Computed values

Task: estimate the HSE06 + SOC result for electrons in Ba2Cu2TeSF2 in P4mm.
Answer: 300 K Seebeck coefficient when doped to 1e+18 carriers per cubic centimeter -401 μV/K, 300 K Seebeck coefficient when doped to 1e+19 carriers per cubic centimeter -211 μV/K, 300 K Seebeck coefficient when doped to 1e+20 carriers per cubic centimeter -70 μV/K and 300 K Seebeck coefficient when doped to 1e+21 carriers per cubic centimeter -39 μV/K